{"compound": "ScPtIn", "space_group": "P-62m", "method": "PBEsol + spin-orbit coupling", "Drude plasma energy [eV]": 3.3, "rms Fermi velocity [×10⁶ m/s]": 0.33, "N_↑(EF) + N_↓(EF) [per eV per atom]": 0.72, "dimensionless electron–phonon coupling (EPC) strength λ": 0.57, "transport electron-phonon coupling constant": 0.68, "phonon energy ħω where cumulative λtr(ω) reaches λtr/2 [meV]": 8.6}
{"compound": "hafnium titanium nickel antimonide (Hf2TiNi4Sb4)", "space_group": "#121", "system": "free holes", "method": "r²SCAN + spin-orbit coupling", "remark": "The undoped crystal's own electrons and holes change the coefficient by 10 μV/K or more up to 10¹⁸ per cm³ at 600 K and up to 10¹⁹ at 900 K, and the second set's often at heavier doping and lower temperature too. Those values hang on the gap, and on giving electrons and holes the same relaxation time. HSE06 gives these bands a gap of 0.73 eV", "largest ratio of power factor to scattering time at 300 K [×10¹⁰ W/(m K² s)]": 14, "largest ratio of power factor to scattering time at 600 K [×10¹⁰ W/(m K² s)]": 37, "largest ratio of power factor to scattering time at 900 K [×10¹⁰ W/(m K² s)]": 54}
{"compound": "Cs3VO(CO3)(O2)2", "space_group": "#8", "method": "r²SCAN", "Froehlich coupling parameter of the electron polaron": 13.4, "hole Fröhlich coupling constant": 27.1, "effective LO phonon energy ħω_LO [meV]": 24}
{"compound": "β-tridymite silicon(IV) oxide", "system": "free holes", "method": "HSE06 + spin-orbit coupling", "absolute Seebeck coefficient S(T = 300 K) at doping level N = 1e+18 cm⁻³ [uV/K]": 759, "absolute Seebeck coefficient S(T = 300 K) at doping level N = 1e+19 cm⁻³ [uV/K]": 561, "absolute Seebeck coefficient S(T = 300 K) at doping level N = 1e+20 cm⁻³ [uV/K]": 362, "absolute Seebeck coefficient S(T = 300 K) at doping level N = 1e+21 cm⁻³ [uV/K]": 167}
{"compound": "dicalcium ferrite", "space_group": "#46", "method": "r²SCAN+U", "Psp [μC cm⁻²]": 40.6, "upper bound on the polarization switching barrier [meV/atom]": 71.8, "polar double-well depth (upper bound) [meV/atom]": 71.8, "upper bound on the ideal switching field [MV/cm]": 36.2, "energy of the nonpolar reference structure relative to the polar phase [meV/atom]": 71.8}
{"compound": "Li2B2Se5", "space_group": "#15", "system": "free holes", "method": "r²SCAN + spin-orbit coupling", "largest ratio of power factor to scattering time at 300 K [×10¹⁰ W/(m K² s)]": 11, "largest ratio of power factor to scattering time at 600 K [×10¹⁰ W/(m K² s)]": 20, "largest ratio of power factor to scattering time at 900 K [×10¹⁰ W/(m K² s)]": 25}
{"compound": "RbZn(HSeO3)2Br", "space_group": "#13", "method": "r²SCAN", "static εr": 6}
{"compound": "Ba6Ru2ON6", "space_group": "R-3", "method": "r²SCAN", "average vibrational frequency of the barium atoms [cm⁻¹]": 88, "average vibrational frequency of the ruthenium atoms [cm⁻¹]": 173, "average vibrational frequency of the oxygen atoms [cm⁻¹]": 261, "average vibrational frequency of the nitrogen atoms [cm⁻¹]": 343}